Computed values

Ba4Ca2SnGeTe8 (C2/m), shear strain of +4.5% between the [001] and [010] directions by HSE → calculated band gap Eg 2.02 eV
Ag2CuAu9 (C2/m), under biaxial strain of -0.75% in the (100) plane by HSE → volume per atom 17.0 Å³ per atom